Simulation summary

- amorphous In-Ga mixed oxide with a molar In-to-Ga ratio of 1:2, O atom (bonded to 3 Ga; 3.46 Å from the defect) at interstitial H (charge -1; as H on metal; nearest metals In at 1.8 Å, Ga at 2.1 Å, Ga at 3.1 Å, Ga at 3.4 Å and Ga at 3.7 Å): HSE06 on r²SCAN geometries (remark: such values missed their lab check; a learned potential made the glass; usually not the lowest form at this charge) quadrupole coupling C_Q of ¹⁷O 5.10 MHz
- amorphous HfO2 with 6.7 OH per nm², reaction O-H* + HfCp2Me2 → O-Hf(C5H5)2Me* + CH4 (HfCp2Me2 = bis(cyclopentadienyl)dimethylhafnium) at a full inhibitor layer of acetic acid (bound by AcOH + OH* → C2H3O2* + H2O; 6.7 per nm²), less one molecule per cell,, 1.19 nm² cell, gas at 10 Pa: transition-state theory on rev-vdW-DF2//r²SCAN+rVV10 (remark: not checked against measurements; a surface atom is drawn up, over an unknown barrier; one patch of a glass that a learned potential made; with estimated vibrations) Arrhenius activation energy of desorption of the gaseous product (250 °C) 0.11 eV, log10 of the rate constant of desorption of the gaseous product in s⁻¹ (250 °C) 11.9